Computed values

| Compound | Space group | Case | Functional | Result |
|---|---|---|---|---|
| TaNbO5 | Pmm2 | - | DFT (PBEsol) | longest center-to-vertex distance in the Nb coordination polyhedron 2.197 Å |
| Ta5NbN6 | Imm2 | biaxially strained by +0.8% in the (001) plane | DFT (PBE) | longest center-to-vertex distance in the Nb coordination polyhedron 2.067 Å; strain along the (001) plane normal -0.554 % |
| Ta3Nb3Ga2 | Pmm2 | -3% strain applied along the [100] axis | DFT (PBEsol) | longest center-to-vertex distance in the Nb coordination polyhedron 3.184 Å; avg. transverse strain εT 0.876 % |
| BiNbSe4 | P2/m | biaxially strained by +4.5% in the (100) plane | PBE+D3(BJ) | longest center-to-vertex distance in the Nb coordination polyhedron 2.658 Å; strain along the (100) plane normal -3.129 % |
| Li2TaNbO6 | C2/m | -2.4% uniaxial strain along [100] | DFT (PBEsol) | longest center-to-vertex distance in the Nb coordination polyhedron 2.041 Å; avg. transverse strain εT 0.510 % |
| scandium niobate (ScNbO4) | Cmmm | - | DFT (r2SCAN) | longest center-to-vertex distance in the Nb coordination polyhedron 2.021 Å |
| NbWMo2 | Cmm2 | -3% strain applied along the [100] axis | DFT (PBE) | longest center-to-vertex distance in the Nb coordination polyhedron 3.277 Å; avg. transverse strain εT 0.788 % |
| Ta3Nb5N8 | Imm2 | +2.4% strain applied along the [001] axis | DFT (PBE) | longest center-to-vertex distance in the Nb coordination polyhedron 2.262 Å; avg. transverse strain εT -0.561 % |
| baddeleyite-type NbNO | - | +3% strain applied along the [001] axis | DFT (PBE) | longest center-to-vertex distance in the Nb coordination polyhedron 2.254 Å; avg. transverse strain εT -0.629 % |
| niobium oxide diiodide (NbOI2) | C2 | -3% strain applied along the [001] axis | PBE+D3(BJ) | longest center-to-vertex distance in the Nb coordination polyhedron 2.049 Å; avg. transverse strain εT 0.812 % |
| NbPtS4 | P2/m | at p = 2 GPa | PBE+D3(BJ) | longest center-to-vertex distance in the Nb coordination polyhedron 2.478 Å; volume change -4.281 % |
| Zr4Nb2CN5 | Pm | biaxially strained by -2% in the (100) plane | DFT (PBEsol) | longest center-to-vertex distance in the Nb coordination polyhedron 2.324 Å; strain along the (100) plane normal 1.716 % |
| Pb2BiNbO6 | Amm2 | biaxially strained by -2% in the (010) plane | DFT (r2SCAN) | longest center-to-vertex distance in the Nb coordination polyhedron 1.906 Å; strain along the (010) plane normal 1.888 % |
| TaNbP2 | Imm2 | -0.5% biaxial strain in the (010) plane | DFT-LDA | longest center-to-vertex distance in the Nb coordination polyhedron 2.508 Å; strain along the (010) plane normal 0.412 % |
| HfTiNb2N4 | Pmm2 | - | DFT (PBEsol) | longest center-to-vertex distance in the Nb coordination polyhedron 2.258 Å |
| TiNbO4 | Pmma | -0.75% strain applied along the [010] axis | DFT (r2SCAN) | longest center-to-vertex distance in the Nb coordination polyhedron 2.075 Å; avg. transverse strain εT 0.314 % |
| NbWS3Te | Pm | +0.5% biaxial strain in the (001) plane | PBE+D3(BJ) | longest center-to-vertex distance in the Nb coordination polyhedron 2.493 Å; strain along the (001) plane normal -0.152 % |
| ZrNbP | Pnma | -1.2% biaxial strain in the (001) plane | DFT (PBEsol) | longest center-to-vertex distance in the Nb coordination polyhedron 2.750 Å; strain along the (001) plane normal 0.749 % |
| Nb4Co7Cu | P2/m | +1% strain applied along the [001] axis | DFT (PBE) | longest center-to-vertex distance in the Nb coordination polyhedron 2.995 Å; avg. transverse strain εT -0.322 % |
| Nb3W2Mo2 | Fmm2 | +1.5% biaxial strain in the (001) plane | DFT (r2SCAN) | longest center-to-vertex distance in the Nb coordination polyhedron 3.316 Å; strain along the (001) plane normal -1.761 % |
| TaNbO4 | Cmmm | - | DFT (r2SCAN) | longest center-to-vertex distance in the Nb coordination polyhedron 2.088 Å |
| Ta7NbC8 | C2/m | biaxially strained by +1% in the (001) plane | DFT (PBE) | longest center-to-vertex distance in the Nb coordination polyhedron 2.264 Å; strain along the (001) plane normal -0.656 % |
| TaNb3N4 | Pmm2 | - | DFT (PBEsol) | longest center-to-vertex distance in the Nb coordination polyhedron 2.202 Å |
| NbMo | Cmmm | - | DFT (PBE) | longest center-to-vertex distance in the Nb coordination polyhedron 2.808 Å |
| NbCoCu | Imma | -2.4% strain applied along the [001] axis | DFT (r2SCAN) | longest center-to-vertex distance in the Nb coordination polyhedron 2.978 Å; avg. transverse strain εT 0.962 % |